| Formula | Space group | System | Functional | Remark | Result |
|---|---|---|---|---|---|
| AlZnAg2F7 weberite | - | mercury replacing silver (8-fold site), 1 out of 8 | PBEsol | doubtful | total spin moment per cell 0.083 Bohr magnetons; maximum spin magnetic moment on a single atom 0.029 Bohr magnetons |
| Al2In4N5As | Cm | - | r2SCAN | - | CBM effective mass 0.09 m_e |